Calculated properties

Calculations on gaseous Ir(NH2)3 (name: triamidoiridium) with binary-encounter-Bethe (BEB) theory on Hartree-Fock orbitals with an ωB97M-V threshold (remark: not checked against measurements; Hartree-Fock's electronic state may differ from DFT's) yield an electron-impact ionization rate coefficient (Maxwellian electrons, kT = 2 eV) of 7.5e-16 m³/s, an electron-impact ionization rate coefficient (Maxwellian electrons, kT = 3 eV) of 4.6e-15 m³/s, an electron-impact ionization rate coefficient (Maxwellian electrons, kT = 5 eV) of 2.4e-14 m³/s and an electron-impact ionization rate coefficient (Maxwellian electrons, kT = 10 eV) of 1.1e-13 m³/s.

Calculations on gaseous guan (name: the neutral radical of the N,N'-diisopropyl-2-dimethylamidoguanidinato ligand) with binary-encounter-Bethe (BEB) theory on Hartree-Fock orbitals with an ωB97M-V threshold (remark: not checked against measurements) yield an electron-impact ionization rate coefficient (Maxwellian electrons, kT = 2 eV) of 4.6e-16 m³/s, an electron-impact ionization rate coefficient (Maxwellian electrons, kT = 3 eV) of 4e-15 m³/s, an electron-impact ionization rate coefficient (Maxwellian electrons, kT = 5 eV) of 2.9e-14 m³/s and an electron-impact ionization rate coefficient (Maxwellian electrons, kT = 10 eV) of 1.7e-13 m³/s.

With binary-encounter-Bethe (BEB) theory on Hartree-Fock orbitals with an ωB97M-V threshold, we obtain for gaseous Sb(NH2)3 (name: triamidoantimony) (remark: not checked against measurements) an electron-impact ionization rate coefficient (Maxwellian electrons, kT = 2 eV) of 4.6e-16 m³/s, an electron-impact ionization rate coefficient (Maxwellian electrons, kT = 3 eV) of 3.2e-15 m³/s, an electron-impact ionization rate coefficient (Maxwellian electrons, kT = 5 eV) of 1.8e-14 m³/s and an electron-impact ionization rate coefficient (Maxwellian electrons, kT = 10 eV) of 8.8e-14 m³/s.

With binary-encounter-Bethe (BEB) theory on Hartree-Fock orbitals with an ωB97M-V threshold, we obtain for gaseous WOF4(AsH3) (name: (arsine)tetrafluorooxotungsten) (remark: not checked against measurements; Hartree-Fock's electronic state may differ from DFT's) an electron-impact ionization rate coefficient (Maxwellian electrons, kT = 2 eV) of 8e-17 m³/s, an electron-impact ionization rate coefficient (Maxwellian electrons, kT = 3 eV) of 9.1e-16 m³/s, an electron-impact ionization rate coefficient (Maxwellian electrons, kT = 5 eV) of 8.3e-15 m³/s and an electron-impact ionization rate coefficient (Maxwellian electrons, kT = 10 eV) of 5.8e-14 m³/s.

Calculations on gaseous BF(NH2)2 (name: diaminofluoroborane) with binary-encounter-Bethe (BEB) theory on Hartree-Fock orbitals with an ωB97M-V threshold (remark: not checked against measurements) yield an electron-impact ionization rate coefficient (Maxwellian electrons, kT = 2 eV) of 1.4e-16 m³/s, an electron-impact ionization rate coefficient (Maxwellian electrons, kT = 3 eV) of 1.1e-15 m³/s, an electron-impact ionization rate coefficient (Maxwellian electrons, kT = 5 eV) of 7.3e-15 m³/s and an electron-impact ionization rate coefficient (Maxwellian electrons, kT = 10 eV) of 4.2e-14 m³/s.

With binary-encounter-Bethe (BEB) theory on Hartree-Fock orbitals with an ωB97M-V threshold, we obtain for gaseous ScF (name: scandium monofluoride) (remark: not checked against measurements; its ionization threshold is unsure; Hartree-Fock's electronic state may differ from DFT's; spin-contaminated) an electron-impact ionization rate coefficient (Maxwellian electrons, kT = 2 eV) of 1.4e-15 m³/s, an electron-impact ionization rate coefficient (Maxwellian electrons, kT = 3 eV) of 5.6e-15 m³/s, an electron-impact ionization rate coefficient (Maxwellian electrons, kT = 5 eV) of 1.9e-14 m³/s and an electron-impact ionization rate coefficient (Maxwellian electrons, kT = 10 eV) of 5.8e-14 m³/s.

Calculations on gaseous OMCTS (name: octamethylcyclotetrasiloxane) with binary-encounter-Bethe (BEB) theory on Hartree-Fock orbitals with an ωB97M-V threshold (remark: not checked against measurements) yield an electron-impact ionization rate coefficient (Maxwellian electrons, kT = 2 eV) of 5.4e-16 m³/s, an electron-impact ionization rate coefficient (Maxwellian electrons, kT = 3 eV) of 5.2e-15 m³/s, an electron-impact ionization rate coefficient (Maxwellian electrons, kT = 5 eV) of 4e-14 m³/s and an electron-impact ionization rate coefficient (Maxwellian electrons, kT = 10 eV) of 2.4e-13 m³/s.

Calculations on gaseous MoCl3(NEt2) (name: trichloro(diethylamido)molybdenum) with binary-encounter-Bethe (BEB) theory on Hartree-Fock orbitals with an ωB97M-V threshold (remark: not checked against measurements; Hartree-Fock's electronic state may differ from DFT's) yield an electron-impact ionization rate coefficient (Maxwellian electrons, kT = 2 eV) of 4.8e-16 m³/s, an electron-impact ionization rate coefficient (Maxwellian electrons, kT = 3 eV) of 4.1e-15 m³/s, an electron-impact ionization rate coefficient (Maxwellian electrons, kT = 5 eV) of 2.9e-14 m³/s and an electron-impact ionization rate coefficient (Maxwellian electrons, kT = 10 eV) of 1.6e-13 m³/s.

With binary-encounter-Bethe (BEB) theory on Hartree-Fock orbitals with an ωB97M-V threshold, we obtain for gaseous C6H5Br (name: bromobenzene) (remark: not checked against measurements) an electron-impact ionization rate coefficient (Maxwellian electrons, kT = 2 eV) of 5.4e-16 m³/s, an electron-impact ionization rate coefficient (Maxwellian electrons, kT = 3 eV) of 3.9e-15 m³/s, an electron-impact ionization rate coefficient (Maxwellian electrons, kT = 5 eV) of 2.3e-14 m³/s and an electron-impact ionization rate coefficient (Maxwellian electrons, kT = 10 eV) of 1.1e-13 m³/s.

With binary-encounter-Bethe (BEB) theory on Hartree-Fock orbitals with an ωB97M-V threshold, we obtain for gaseous Rh(MeCp)(CO)2 (name: dicarbonyl(methylcyclopentadienyl)rhodium) (remark: not checked against measurements; Hartree-Fock's electronic state may differ from DFT's) an electron-impact ionization rate coefficient (Maxwellian electrons, kT = 2 eV) of 8.6e-16 m³/s, an electron-impact ionization rate coefficient (Maxwellian electrons, kT = 3 eV) of 5.3e-15 m³/s, an electron-impact ionization rate coefficient (Maxwellian electrons, kT = 5 eV) of 3e-14 m³/s and an electron-impact ionization rate coefficient (Maxwellian electrons, kT = 10 eV) of 1.5e-13 m³/s.

Calculations on gaseous VO(NH2)3 (name: triamidooxovanadium) with binary-encounter-Bethe (BEB) theory on Hartree-Fock orbitals with an ωB97M-V threshold (remark: not checked against measurements; Hartree-Fock's electronic state may differ from DFT's) yield an electron-impact ionization rate coefficient (Maxwellian electrons, kT = 2 eV) of 2.9e-16 m³/s, an electron-impact ionization rate coefficient (Maxwellian electrons, kT = 3 eV) of 2.2e-15 m³/s, an electron-impact ionization rate coefficient (Maxwellian electrons, kT = 5 eV) of 1.4e-14 m³/s and an electron-impact ionization rate coefficient (Maxwellian electrons, kT = 10 eV) of 7.6e-14 m³/s.

Calculations on gaseous Nb(O)Me (name: methyloxoniobium) with binary-encounter-Bethe (BEB) theory on Hartree-Fock orbitals with an ωB97M-V threshold (remark: not checked against measurements; Hartree-Fock's electronic state may differ from DFT's) yield an electron-impact ionization rate coefficient (Maxwellian electrons, kT = 2 eV) of 6e-16 m³/s, an electron-impact ionization rate coefficient (Maxwellian electrons, kT = 3 eV) of 3.4e-15 m³/s, an electron-impact ionization rate coefficient (Maxwellian electrons, kT = 5 eV) of 1.7e-14 m³/s and an electron-impact ionization rate coefficient (Maxwellian electrons, kT = 10 eV) of 7.5e-14 m³/s.

With binary-encounter-Bethe (BEB) theory on Hartree-Fock orbitals with an ωB97M-V threshold, we obtain for gaseous ZnI2 (name: zinc diiodide) (remark: not checked against measurements) an electron-impact ionization rate coefficient (Maxwellian electrons, kT = 2 eV) of 6.9e-16 m³/s, an electron-impact ionization rate coefficient (Maxwellian electrons, kT = 3 eV) of 5e-15 m³/s, an electron-impact ionization rate coefficient (Maxwellian electrons, kT = 5 eV) of 2.8e-14 m³/s and an electron-impact ionization rate coefficient (Maxwellian electrons, kT = 10 eV) of 1.2e-13 m³/s.

With binary-encounter-Bethe (BEB) theory on Hartree-Fock orbitals with an ωB97M-V threshold, we obtain for gaseous SeH(tBu) (name: (tert-butyl)hydridoselenium) (remark: not checked against measurements) an electron-impact ionization rate coefficient (Maxwellian electrons, kT = 2 eV) of 5.6e-16 m³/s, an electron-impact ionization rate coefficient (Maxwellian electrons, kT = 3 eV) of 3.8e-15 m³/s, an electron-impact ionization rate coefficient (Maxwellian electrons, kT = 5 eV) of 2.2e-14 m³/s and an electron-impact ionization rate coefficient (Maxwellian electrons, kT = 10 eV) of 1.1e-13 m³/s.

With binary-encounter-Bethe (BEB) theory on Hartree-Fock orbitals with an ωB97M-V threshold, we obtain for gaseous CuCl(OH) (name: chloro(hydroxo)copper) (remark: not checked against measurements; Hartree-Fock's electronic state may differ from DFT's) an electron-impact ionization rate coefficient (Maxwellian electrons, kT = 2 eV) of 1.6e-16 m³/s, an electron-impact ionization rate coefficient (Maxwellian electrons, kT = 3 eV) of 1.5e-15 m³/s, an electron-impact ionization rate coefficient (Maxwellian electrons, kT = 5 eV) of 9.9e-15 m³/s and an electron-impact ionization rate coefficient (Maxwellian electrons, kT = 10 eV) of 5.2e-14 m³/s.

With binary-encounter-Bethe (BEB) theory on Hartree-Fock orbitals with an ωB97M-V threshold, we obtain for gaseous Ru(CO)2(NH3) (name: amminedicarbonylruthenium) (remark: not checked against measurements; Hartree-Fock's electronic state may differ from DFT's) an electron-impact ionization rate coefficient (Maxwellian electrons, kT = 2 eV) of 1.3e-15 m³/s, an electron-impact ionization rate coefficient (Maxwellian electrons, kT = 3 eV) of 6.2e-15 m³/s, an electron-impact ionization rate coefficient (Maxwellian electrons, kT = 5 eV) of 2.7e-14 m³/s and an electron-impact ionization rate coefficient (Maxwellian electrons, kT = 10 eV) of 1.1e-13 m³/s.